YNaSSe [R3m, No. 160]
functional: DFT (PBEsol)
volume: 23.4 Å³ per atom